Calculated properties

At the PBEsol level, the Ge_As defect in ordered In0.5Al0.5P0.75As0.25 (space group Fmm2) (substitution level 1/4) shows a substitution energy E_sub of 1.65 eV.

At the HSE06 level, the (010) surface of TiMoAl2 (space group Imm2) (10.5 Å film) shows an electronic density of states near the Fermi level (within about 0.2 eV) of 0.463 states/eV per atom.

At the r²SCAN level, the v_Ag^0 defect (site 2 of 2) in MgAg6Al (space group P-6m2) (supercell of 24 atoms) (remark: doubtful) shows an electronic density of states near the Fermi level (within about 0.4 eV) of 0.309 states/eV per atom.

At the HLE16 level, NaLi2BiO4 (space group Fmmm) shows a 50th-percentile optical transition energy of 4.575 eV.

At the r²SCAN level, a (010)-oriented VCoNi2Si5 surface (space group Imm2) (d_slab = 5.7 Å) shows an E_surf of 1.95 J m⁻².

At the TM level, the v_Ta^0 defect in Sr3Ta2TiO9 (space group P-3m1) (30-atom supercell, referenced to the pure elements) (remark: doubtful: it includes the strain energy of another functional's geometry) shows an energy of formation of 5.18 eV.

At the HSE06 level, a (10-10)-oriented YRh4Ga2Al surface (space group R-3m) (d_slab = 5.0 Å) (remark: doubtful: it includes the strain energy of another functional's geometry) shows an E_surf of 1.79 J m⁻².

At the HSE06 level, the (001) surface of Rb2GeBr2I2 (space group I4/mmm) (9.1 Å film) shows a valence band maximum below the vacuum level of 5.05 eV.

At the HSE06 level, the O_F defect (next to 8 F, 1 La, 1 Na and 2 Sr) in NaSrLaF6 (space group P3) (8.33% O-doped) shows a lattice parameter a of 6.259 Å, a unit cell dimension c of 3.853 Å, an average of the 12 shortest interatomic distances from the doping site of 2.807 Å and a change in average atomic volume of 1.032 %.

At the LDA level, Sr substituting for Ba in BaOsF6 (space group R-3m) (1 in 4) shows a theoretical largest gap near EF of 2.342 eV and a theoretical HOMO-LUMO gap of 0.000 eV.

At the PET-MAD-S 1.6 (machine-learned potential) level, a neutral Al-on-La antisite in La3RhAl3Ge2 (space group P31m) (27-atom cell, from the pure elements) shows an energy of formation of 2.02 eV.

At the HSE06 level, Br substituting for Te in Ti5Te4 (space group I4/m) (1 in 12) shows an electronic density of states near the Fermi level (within about 0.4 eV) of 0.574 states/eV per atom.

According to LDA, the Te_i^0 defect in PtTe2 (space group Pa-3) (supercell of 24 atoms) has a theoretical HOMO-LUMO gap of 0.000 eV.

At the rVV10 level, a (110)-oriented MnAlSi surface (space group I4mm) (d_slab = 4.2 Å) shows a net magnetization of 0.66 μB/atom.

According to PBEsol, the (010) surface of IrSi (space group P21/c) (20.5 Å film) has an E_surf of 2.27 J m⁻².

At the v2-sregTM level, VSn2 (space group P6422) shows a net magnetization of 0.30 μB/atom.

According to HSE06, a (100)-oriented GeS2 surface (space group Fdd2) (d_slab = 11.9 Å) (remark: doubtful: the cells may differ in a second way, such as a distortion that only some of them made, so their differences needn't come from the stated change) has an electron affinity χ of 4.06 eV.

At the r²SCAN level, a (11-20)-oriented TiVC surface (space group R3m) (d_slab = 7.5 Å) shows an E_surf of 3.13 J m⁻².

At the r²SCAN level, the Sc_Sr defect in CsSrF3 (space group Pm-3m) (substitution level 1/8) (remark: doubtful: the moment doesn't fit the electron count, so bands are partly filled on this k-mesh) shows a total spin moment per cell of 0.749 μB and a largest single-site spin moment (m_max) of 0.501 μB.

At the PBEsol level, the Hg_Au defect in Au2Ag7Sn3 (space group Amm2) (substitution level 1/6) shows a lattice parameter a of 9.425 Å, an average of the 12 shortest interatomic distances from the doping site of 3.062 Å and a change in average atomic volume of 1.074 %.

At the PBEsol level, LaCr4Al8 (space group C2/m) shows a lattice parameter a of 10.27 Å, a lattice parameter b of 8.986 Å and a unit cell dimension c of 4.984 Å.

According to PBEsol, a (0001)-oriented Rh4Ni surface (space group R-3m) (d_slab = 10.7 Å) has an E_surf of 2.51 J m⁻².

According to r2SCAN+D3(BJ), LaAg3Sb2 (space group P-3m1) (remark: doubtful: the gap is so narrow that the bands may be crossed or inverted) has a theoretical E_gap of 0.14 eV.

At the r²SCAN level, a (001)-oriented Co2PtNi2 surface (space group C2/m) (d_slab = 4.0 Å) shows an electronic density of states near the Fermi level (within about 0.2 eV) of 1.188 states/eV per atom, a spin polarization near EF of -72.02 % and a largest single-site spin moment (m_max) of 2.155 μB.